First-principles data

Within MS-B86bl, tetragonal intermetallic WRuNi2 (P4/mmm) (remark: doubtful) is found to have a mean Fermi velocity of 2.672 10⁵ m/s.
tetragonal cadmium zinc telluride (Cd4ZnTe5) (I-4m2) was studied in N12 (remark: without LO-TO splitting), where its highest zone-center phonon equals 170 cm-1.